First-principles data

DFT (r2SCAN) gives Sc2Rh6B (Fm-3m) a formation energy of -0.8 eV/atom.
DFT (r2SCAN) gives triclinic Au5Bi2F21 (No. 2) a formation energy of -1.6 eV/atom.
r²SCAN+U gives orthorhombic NpTl3I8 (No. 21) a formation energy of -0.8 eV/atom.
r²SCAN+rVV10 predicts that triclinic C13H15CuN3O6S (No. 2) has a formation energy of -0.4 eV/atom.
DFT (r2SCAN) predicts that tetragonal RuGaSbO6 (No. 102) has a formation energy of -1.6 eV/atom.
DFT (r2SCAN) predicts that tetragonal Al5In3Ba2 (No. 115) has a formation energy of -0.3 eV/atom.
r²SCAN+rVV10 gives CaBi2S4 (Cmcm) a formation energy of -1.0 eV/atom.
DFT (r2SCAN) gives Ca2Ir2Zn3 (C2/m) a formation energy of -0.4 eV/atom.
r²SCAN+rVV10 gives triclinic C13H10ClFO3S2 (No. 2) a formation energy of -0.3 eV/atom.
DFT (r2SCAN) gives tetragonal PdCaLiF6 (No. 102) a formation energy of -2.7 eV/atom.
DFT (r2SCAN) predicts that tetragonal GaY2LaN (No. 123) has a formation energy of -1.0 eV/atom.
DFT (r2SCAN) predicts that monoclinic Cr2Na2AsSe6 (No. 12) has a formation energy of -0.8 eV/atom.
r²SCAN+rVV10 predicts that AgPbCl3 (Cm) has a formation energy of -1.1 eV/atom.
r²SCAN+rVV10 predicts that monoclinic SnSr2S4 (No. 14) has a formation energy of -1.6 eV/atom.
DFT (r2SCAN) gives monoclinic Sc6GeSb2Se3 (No. 12) a formation energy of -1.5 eV/atom.
DFT (r2SCAN) predicts that GdVB4 (Pbam) has a formation energy of -0.7 eV/atom.
r²SCAN+rVV10 predicts that TlGeICl2 (Cm) has a formation energy of -0.8 eV/atom.
DFT (r2SCAN) predicts that tetragonal Mg4ScLa3 (No. 123) has a formation energy of -0.1 eV/atom.
r²SCAN+rVV10 gives triclinic TcHg2RbBr8 (No. 2) a formation energy of -0.8 eV/atom.
DFT (r2SCAN) gives cubic TiPdBa2O6 (No. 225) a formation energy of -2.5 eV/atom.
r²SCAN+U+rVV10 gives monoclinic Mn2PbI6 (No. 12) a formation energy of -0.8 eV/atom.
r²SCAN+U gives trigonal PuBiPbO6 (No. 163) a formation energy of -1.8 eV/atom.
DFT (r2SCAN) gives tetragonal Al4PdTi3 (No. 123) a formation energy of -0.6 eV/atom.
r²SCAN+U gives Li2MnCr2Ti2(PO4)6 (P-1) a formation energy of -2.7 eV/atom.